Calculated properties

Within r2SCAN+rVV10, Ca$_{2}$BiI (I4$_{1}$/amd, No. 141) is found to have a mass density of 5.02 g/cm³ and a cohesive energy (E$_{coh}$) of 3.47 eV per atom.

Within PBEsol, CsInF$_{3}$ (Fm$\bar{3}$m, No. 225) is found to have a mass density of 4.96 g/cm³ and a formation energy ΔE$_{cp}$ relative to the most competing phases of 34 meV/atom.

BaZr$_{2}$TaC$_{2}$N$_{2}$ (R$\bar{3}$m, No. 166) was studied in r²SCAN, where its mass density equals 8.32 g/cm³, its formation energy ΔE$_{cp}$ relative to the most competing phases equals 125 meV/atom, its cohesive energy (E$_{coh}$) equals 6.88 eV per atom and its D(E$_{F}$) equals 0.21 per eV per atom.

Within r²SCAN, LaRuAl (Pnma, No. 62) is found to have a mass density of 7.16 g/cm³, a formation energy ΔE$_{cp}$ relative to the most competing phases of 67 meV/atom, a cohesive energy (E$_{coh}$) of 5.11 eV per atom and a D(E$_{F}$) of 0.56 per eV per atom.

La$_{3}$RuPt$_{2}$In$_{3}$ (Pnma, No. 62) was studied in r²SCAN, where its mass density equals 9.81 g/cm³, its formation energy ΔE$_{cp}$ relative to the most competing phases equals 21 meV/atom, its cohesive energy (E$_{coh}$) equals 4.95 eV per atom and its D(E$_{F}$) equals 0.56 per eV per atom.

Within r2SCAN+U, Al$_{2}$VO$_{4}$ (Pnma, No. 62) is found to have a mass density of 3.92 g/cm³ and a formation energy ΔE$_{cp}$ relative to the most competing phases of 95 meV/atom.

CsAgZn$_{12}$Al$_{2}$ (P$\bar{6}$2m, No. 189) was studied in r2SCAN+rVV10, where its mass density equals 6.15 g/cm³, its formation energy ΔE$_{cp}$ relative to the most competing phases equals 46 meV/atom, its cohesive energy (E$_{coh}$) equals 1.97 eV per atom and its D(E$_{F}$) equals 0.20 per eV per atom.

Within r²SCAN, GaTiTe (P4/nmm, No. 129) is found to have a mass density of 6.92 g/cm³, a formation energy ΔE$_{cp}$ relative to the most competing phases of 116 meV/atom, a cohesive energy (E$_{coh}$) of 3.81 eV per atom and a D(E$_{F}$) of 0.50 per eV per atom.

Within r2SCAN+rVV10, Y2O2(O2) (C2/m) is found to have a mass density of 4.97 g/cm³ and a cohesive energy (E$_{coh}$) of 6.56 eV per atom.

CaNi$_{8}$Zn$_{14}$ (C2/m, No. 12) was studied in r²SCAN, where its mass density equals 7.48 g/cm³, its cohesive energy (E$_{coh}$) equals 2.78 eV per atom and its D(E$_{F}$) equals 0.382 per eV per atom.

Within r²SCAN, Rb$_{2}$NaPO$_{4}$ (P2$_{1}$3, No. 198) is found to have a mass density of 3.56 g/cm³, a formation energy ΔE$_{cp}$ relative to the most competing phases of 22 meV/atom and a cohesive energy (E$_{coh}$) of 4.50 eV per atom.

Within r²SCAN, Ti$_{2}$Nb$_{3}$O$_{7}$(PO$_{4}$)$_{3}$ (P2/c, No. 13) is found to have a mass density of 4.08 g/cm³, a formation energy ΔE$_{cp}$ relative to the most competing phases of 64 meV/atom and a cohesive energy (E$_{coh}$) of 6.21 eV per atom.

Within r²SCAN, Hf31WO64 (P-42m) is found to have a mass density of 10.55 g/cm³, a formation energy ΔE$_{cp}$ relative to the most competing phases of 60 meV/atom and a cohesive energy (E$_{coh}$) of 7.72 eV per atom.

Within HSE06, GaGe$_{2}$P (Pmm2, No. 25) is found to have a mass density of 4.69 g/cm³.

Within r2SCAN+U, KMn2FeO6 (C2/m) is found to have a mass density of 3.56 g/cm³ and a formation energy ΔE$_{cp}$ relative to the most competing phases of 2 meV/atom.

Within r2SCAN+rVV10, K$_{2}$TcO$_{3}$F$_{3}$ (P3m1, No. 156) is found to have a mass density of 3.64 g/cm³ and a cohesive energy (E$_{coh}$) of 4.55 eV per atom.